First-principles data

LDA predicts that a neutral V$_{Si}$ center (next to 4 Si) in ordered Sn$_{0.375}$Si$_{0.625}$ in P$\bar{4}$m2, no. 115 (Sn-rich case, periodic cell with 32 atoms) (remark: doubtful: it includes the strain energy of another functional's geometry) has an energy of formation of 3.20 eV.

HSE06 predicts that a neutral Li interstitial in TlGeVCl6 in P312 (27-atom cell) (remark: doubtful: the run may have ended in a false, metastable or unconverged electronic or spin state) has a calculated largest energy gap near the Fermi level of 2.096 eV, a calculated energy separation between the highest filled and lowest empty states of 0.000 eV and a largest local magnetic moment (spin contribution) of 2.204 Bohr magnetons.

optB88-vdW predicts that WMo$_3$Se$_6$Te$_2$ in Cm, no. 8 has a calculated largest energy gap near the Fermi level of 0.779 eV and a calculated energy separation between the highest filled and lowest empty states of 0.779 eV.

HSE06 predicts that Fe6Co in R-3m has a magnetization M of 2.62 Bohr magnetons per atom.

HSE06 gives the (10-11) surface of Ta5Nb2Ni6 in R-3m (8.3 Å film) a density of states within about 0.2 eV of the Fermi energy of 0.642 states/eV per atom.

rev-vdW-DF2 gives Sn substituting for Pt in Ca2PtNiN in P4/mmm (1 in 6) a density of states within about 0.4 eV of the Fermi energy of 0.480 states/eV per atom.

HSE06 gives the (100) face of ZrWGe in Pnma, no. 62 (thickness t = 14.0 Å) (remark: doubtful: it includes the strain energy of another functional's geometry) a surface energy of 3.13 J m⁻².

PBEsol gives the (001) surface of Ba2AuO4 in I4/mmm (19.3 Å film) a calculated band gap E$_g$ of 0.00 eV.

PBEsol gives NiCu$_2$ in P$\bar{3}$m1, no. 164 a formation energy of 0.00 eV/atom.

r2SCAN gives a Te$_{Se}$ center (4-fold site) in CuBiSe$_2$ in Pnma, no. 62 (substituted fraction x = 1/16) a substitution energy of 0.40 eV.

PBEsol gives Pb$_3$SrO$_4$ in Cmmm, no. 65 a polycrystalline shear modulus in the Voigt-Reuss-Hill approximation of 43.86 GPa, a Hill Young's modulus E$_H$ of 114.6 GPa, an ω$_{max}$(Γ) of the simulation cell of 396.4 1/cm, a ν$_H$ of 0.306, a longitudinal acoustic velocity (polycrystalline average) of 4.106 km/s and a transverse elastic wave velocity in the polycrystal of 2.171 km/s.

PBEsol gives a (110) film of MgIrZn (about 9 Å thick, with Cd for the outermost Mg) a density of states within about 0.2 eV of the Fermi energy of 0.522 states/eV per atom.